At the r2SCAN+rVV10 level, a neutral C atom on P's site in clean GaP(110) (1.25 nm² cell) (remark: this method missed its lab check) shows a segregation energy from the 6th layer to the outermost layer, negative when segregation is favoured of -0.15 eV, an E$_{seg}$(6→2), negative = favourable of -0.18 eV, a subsurface segregation energy from layer 6 to layer 3, negative if favored of 0.07 eV and a segregation energy from the sixth to the fourth atomic layer, negative if favourable of -0.05 eV.
At the r²SCAN level, rhenium impurity at the CSL Σ3 (112)[1$\bar{1}$0] symmetric tilt boundary in face-centred cubic copper (solute at its minimum-energy site, area per solute 0.63 nm²) shows a nearest Cu neighbour distance from the Re solute of 2.55 Å, a net Bader charge of the Re solute of 0.01 e, an on-site moment of the Re solute by Hirshfeld population analysis of 0.00 μB and a Voronoi volume V$_V$ of solute Re of 12.3 Å^3.
At the HSE06 ΔSCF on r2SCAN+rVV10 geometries level, a C atom (in C2H6Ga; bonded to 3 H and Ga; one of 2 alike) of reacted GaMe3 (split into C2H6Ga (on O) and CH3 (on Al)) on clean surface of Al$_2$O$_3$ in the amorphous phase (adsorbed at an areal density of 0.90/nm²) (remark: not checked against measurements; one small patch, and a learned potential made the glass; other products may be lower) shows an E$_B$(C 1s) − E$_B$(C 1s, C bonded to 3 H and Ga in gas-phase GaMe3) of -0.36 eV.
At the RPBE//rev-vdW-DF2 level, C$_2$H$_5$ adsorbed on the MeCp-precovered Ir(111) surface (1.9 MeCp/nm²) (periodic surface cell of 1.61 square nanometres) (remark: the same calculation in rev-vdW-DF2 missed its lab check on clean surfaces; the clean surface's cell may differ in width) shows an adsorption energy penalty vs. the clean surface (positive = weaker binding) of 0.19 eV.